- triclinic C6H12N6O10Zn in P-1: HSE06 computed band gap 4.08 eV
- triclinic FeNaCsBr4 in P-1: HSE06 computed band gap 3.57 eV
- RbTl2LaCl6 in R3: HSE06 computed band gap 5.25 eV
- monoclinic NaClO2 in C2/c: r2SCAN computed band gap 2.95 eV